DFT results

According to HSE06+D3(BJ), As1 F2 S2 Sb1 (Pmn2_1) has a mean atomic volume of 17.0 Å^3/atom. At the WC level, Al2 Mg1 Te4 (I422) shows a calculated electronic band gap of 0.00 eV. At the r2SCAN meta-GGA level, Ag1 Cl5 Li4 (R3m) (+2% uniaxial strain along [1-100]) (remark: without LO-TO splitting) shows a highest-frequency Γ mode without LO–TO splitting of 424 cm-1. According to HSE06 hybrid DFT, Fe5 Mn3 (R32) has a magnetic moment per atom of 3.35 μB/atom. At the GGA-PBEsol level, ScBiO4 (Cmmm) shows a θD from the mean sound velocity of 461.7 K. At the RPA@r2SCAN level, C2 Nb1 Ta2 (R-3m) shows a formation energy from the elements of -0.70 eV atom⁻¹. According to GGA-PBEsol, Cs1 H9 Mg3 Rb2 (R3m) has a mean atomic volume of 15.2 Å^3/atom. At the GGA-PBEsol level, MgTaIr2 (I4/mmm) shows a mean atomic volume of 15.2 Å^3/atom. At the r2SCAN meta-GGA level, Cu1 P1 Sn1 Te1 (R3m) (on the lattice of CuSnAsTe) shows a mean nearest-neighbor separation of 2.438 Å and an average distance from the P site to its first coordination shell of 2.248 Å. At the DFT-LDA level, F6 Hf1 Sr1 (Fm-3m) shows a CBM effective mass of 0.65 m_e. According to WC, La2N (P4/mmm) has an electronic density of states near the Fermi level (within about 0.2 eV) of 0.771 states/eV per atom and an average Fermi velocity of 4.653 10⁵ m/s. At the r2SCAN meta-GGA level, Mn1 Pt4 Ta2 V1 (Cmmm) (remark: without LO-TO splitting) shows a highest-frequency Γ mode without LO–TO splitting of 260 cm-1.